First-principles data

compound & case & theory & remark & quadrupole coupling C_Q of ¹⁷O [MHz] & field-gradient asymmetry η \\
\hline
amorphous InGaZnO4 (cooled at 3 K/ps) & O atom (bonded to 2 In and 2 Zn; 3.08 Å from the defect) at an O vacancy holding one H (charge -1; as H on metal; the missing O was bonded to 2 Ga and 2 Zn; nearest metals Zn at 1.3 Å, Zn at 1.6 Å, Ga at 2.3 Å, In at 2.8 Å and Ga at 3.2 Å) & r2SCAN meta-GGA & such values missed their lab check; a learned potential made the glass; it may ionize in a larger cell; metals trap two of the electrons, and in HSE06 such forms are almost never as stable as charge +1; the sign means little, as η is near 1 & 2.62 & 0.99 \\